Simulation summary

| Compound | Space group | Method | Result |
|---|---|---|---|
| Sr2Ge3O8 | C2/m | r2SCAN | calculated least direct gap 3.87 eV |
| AuMoV₂ | P4/nmm | r2SCAN | states at the Fermi level 0.68 per eV per atom |
| InPt₈Y₃ | R3m | r2SCAN | electrons per atom (filled shells, In 5p) 2.0; band centre from the Fermi level (filled shells, In 5p) -3.94 eV |
| PuSe₄Tl₅ | C2/m | r²SCAN+rVV10 | electron mass (along b) 0.25 m_e; electron mass (at 16° from the normal to the ab plane) 0.26 m_e; electron mass (at 16° from a) 0.77 m_e |
| Ba2Rh | P-3m1 | r²SCAN+rVV10 | calculated band gap 0.0 eV |
| Y2CuGa2Ge | P-6m2 | r2SCAN | absorption of a small sphere in water (400 to 700 nm) 17 μm²/μm³; absorption of a small sphere in water (700 to 1350 nm) 7.3 μm²/μm³ |
| Bi₄Se₇Si | P3̄m1 | r²SCAN+rVV10 | bulk over shear modulus 1.58; longitudinal sound speed 3.05 km/s; transverse sound speed 1.79 km/s; mean sound speed 1.98 km/s; Debye temperature 195 K; minimum lattice thermal conductivity 0.40 W/(m K) |
| Li₃Pa₃Se₈V | R3̄m | r2SCAN | field gradient Vzz (Li) 0.03 ×10²¹ V/m²; field gradient Vzz (V) -1.43 ×10²¹ V/m²; field gradient's asymmetry (V) 0.00; quadrupole coupling size (V) 1.79 MHz; highest NQR line (V) 0.384 MHz |
| NaAgTcCl6 | P-31c | r2SCAN | nearest neighbours (Tc–Cl) 2.37 Å; nearest neighbours (Na–Cl) 2.73 Å; nearest neighbours (Ag–Cl) 2.76 Å |
| Ba5P2O2 | Ima2 | r²SCAN+rVV10 | hole mass (along a) 1.1 m_e; hole mass (along c) 2.1 m_e; hole mass (along b) 4.1 m_e |
| Ag₂AlF₆Na | R3̄ | r2SCAN | distance to the next valence band 0.00 eV |
| Ca3PtZn | P21/c | r2SCAN | states at the Fermi level per eV per atom of its element (Ca 3d) 0.53; states at the Fermi level per eV per atom of its element (Pt 5d) 0.12; states at the Fermi level per eV per atom of its element (Zn 3d) 0.005 |